First-principles data

When W3Hf in #123 is calculated with DFT (r2SCAN), the ρ_ph(300 K) in the ab plane is 8.998 uOhm cm, the c-axis ρ_e-ph at 300 K is 9.716 uOhm cm, the EPC constant λ is 0.503 and the electronic MFP λ_e (T = 300 K) is 8.503 nm.

We ran DFT (r2SCAN) on Pt3Nb in #194 and found that its ρ_ph(300 K) in the ab plane is 36.98 uOhm cm, its c-axis ρ_e-ph at 300 K is 52.74 uOhm cm, its EPC constant λ is 0.459 and its electronic MFP λ_e (T = 300 K) is 7.420 nm.

We ran DFT (r2SCAN) on RhYP in #189 and found that its ρ_ph(300 K) in the ab plane is 234.4 uOhm cm, its c-axis ρ_e-ph at 300 K is 116.2 uOhm cm, its EPC constant λ is 1.777 and its electronic MFP λ_e (T = 300 K) is 1.614 nm.

We ran DFT (PBEsol) on MAX-phase V2CGe (at 6 GPa) and found that its ρ_ph(300 K) in the ab plane is 19.36 uOhm cm, its c-axis ρ_e-ph at 300 K is 25.20 uOhm cm, its EPC constant λ is 0.427 and its electronic MFP λ_e (T = 300 K) is 5.247 nm. In experiments on V2CGe (P63/mmc) at ambient pressure, the resistivity is 36 μΩ cm (300 K).

We ran DFT (r2SCAN) on ZnAuTi in #194 and found that its ρ_ph(300 K) in the ab plane is 52.38 uOhm cm, its c-axis ρ_e-ph at 300 K is 19.19 uOhm cm, its EPC constant λ is 0.451 and its electronic MFP λ_e (T = 300 K) is 4.729 nm.

When RhIrBaC2 in #119 is calculated with DFT (r2SCAN), the ρ_ph(300 K) in the ab plane is 34.47 uOhm cm, the c-axis ρ_e-ph at 300 K is 28.10 uOhm cm, the EPC constant λ is 0.264 and the electronic MFP λ_e (T = 300 K) is 10.66 nm.

We ran DFT (r2SCAN) on TiV2N in P4/nmm and found that its ρ_ph(300 K) in the ab plane is 36.08 uOhm cm, its c-axis ρ_e-ph at 300 K is 51.85 uOhm cm, its EPC constant λ is 0.528 and its electronic MFP λ_e (T = 300 K) is 3.038 nm.

We ran DFT (r2SCAN) on CaMgZn in I4mm (on the lattice of CaMgCu) and found that its ρ_ph(300 K) in the ab plane is 14.72 uOhm cm, its c-axis ρ_e-ph at 300 K is 12.23 uOhm cm, its EPC constant λ is 0.376 and its electronic MFP λ_e (T = 300 K) is 9.616 nm.

When TaHf3N4 in #187 is calculated with DFT (PBEsol), the ρ_ph(300 K) in the ab plane is 65.97 uOhm cm, the c-axis ρ_e-ph at 300 K is 11.24 uOhm cm, the EPC constant λ is 0.454 and the electronic MFP λ_e (T = 300 K) is 6.012 nm.

We ran DFT (PBEsol) on ZrLu2N3 in #164 (at the lattice parameters of Y2ZrN3) and found that its ρ_ph(300 K) in the ab plane is 20.02 uOhm cm, its c-axis ρ_e-ph at 300 K is 40.27 uOhm cm, its EPC constant λ is 0.423 and its electronic MFP λ_e (T = 300 K) is 7.842 nm.

When AuCu5 in P-62m is calculated with DFT (PBEsol), the ρ_ph(300 K) in the ab plane is 3.058 uOhm cm, the c-axis ρ_e-ph at 300 K is 2.939 uOhm cm, the EPC constant λ is 0.177 and the electronic MFP λ_e (T = 300 K) is 26.93 nm.

When GaW2Ta in #123 is calculated with DFT (r2SCAN), the ρ_ph(300 K) in the ab plane is 46.36 uOhm cm, the c-axis ρ_e-ph at 300 K is 19.85 uOhm cm, the EPC constant λ is 0.543 and the electronic MFP λ_e (T = 300 K) is 4.156 nm.